Calculated properties

- InNbF6 (R-3): DFT (r2SCAN) high-frequency dielectric constant 2.61, refr. index 1.62, n_max − n_min 0.065, below-gap reflectance 0.055, high-frequency polarizability α∞ 12.6 Å³ per formula unit, highest polar LO phonon frequency 694 cm-1
- F₄MgMn (No. 14): r2SCAN+U and HSE06 high-frequency dielectric constant 2.10, ionic dielectric constant 4.38, refr. index 1.45, n_max − n_min 0.024, below-gap reflectance 0.034, high-frequency polarizability α∞ 4.61 Å³ per formula unit [measured: F4MgMn (phase not stated): refractive index 1.42 (at 589 nm, middle principal value)]
- F₆GaPd (No. 2), for T = 600 K: DFT (r2SCAN) upper cut-off frequency enclosing 50% of the integrated spectral thermal conductivity κ(ω) for 100 nm grains 72 cm-1, upper cut-off frequency enclosing 90% of the integrated spectral thermal conductivity κ(ω) for 100 nm grains 176 cm-1
- CuHO₅STl (No. 11): r2SCAN+rVV10 calculated Eg 1.60 eV
- Cu₃S₃SeV (No. 160), n-type conduction: r2SCAN with spin–orbit coupling (remark: The undoped crystal's own electrons and holes change the coefficient by 10 μV/K or more up to 10¹⁹ per cm³ at 900 K, and the second set's often at heavier doping and lower temperature too. Those values, of which some even have their sign reversed, hang on the gap, and on giving electrons and holes the same relaxation time. r2SCAN usually makes a gap too narrow. HSE06 gives these bands a gap of 1.88 eV) Seebeck coefficient at 600 K and a carrier concentration of 1e+18 cm⁻³ -772 μV K⁻¹, Seebeck coefficient at 600 K and a carrier concentration of 1e+19 cm⁻³ -574 μV K⁻¹, Seebeck coefficient at 600 K and a carrier concentration of 1e+20 cm⁻³ -377 μV K⁻¹, Seebeck coefficient at 600 K and a carrier concentration of 1e+21 cm⁻³ -188 μV K⁻¹
- orthorhombic scandium molybdate, p-type conduction: r2SCAN with spin–orbit coupling (remark: The holes are so heavy that they may hop rather than move in bands, which the calculation assumes) Seebeck coefficient at 300 K and a carrier concentration of 1e+18 cm⁻³ 713 μV K⁻¹, Seebeck coefficient at 300 K and a carrier concentration of 1e+19 cm⁻³ 515 μV K⁻¹, Seebeck coefficient at 300 K and a carrier concentration of 1e+20 cm⁻³ 318 μV K⁻¹, Seebeck coefficient at 300 K and a carrier concentration of 1e+21 cm⁻³ 132 μV K⁻¹
- aluminum hydride (No. 227): DFT (r2SCAN) vibrational Helmholtz free energy at 50 K 174 meV atom⁻¹, vibrational Helmholtz free energy at 100 K 173 meV atom⁻¹, vibrational Helmholtz free energy at 200 K 170 meV atom⁻¹, vibrational Helmholtz free energy at 298 K 164 meV atom⁻¹, vibrational Helmholtz free energy at 600 K 126 meV atom⁻¹, vibrational Helmholtz free energy at 1000 K 36 meV atom⁻¹
- Cd₂Yb (No. 194): DFT (r2SCAN) median phonon energy weighted by contribution to the resistivity at 77 K 8.4 meV